DFT results

| compound | space group | method | remark | alloy formation enthalpy from the I-42d parent compounds AgAlS2 and AuAlS2 [meV/atom] |
|---|---|---|---|---|
| AgAl2AuS4 | I-4 | DFT-PBEsol | doubtful: the cell and its end members may not have kept one structure | -0.613 |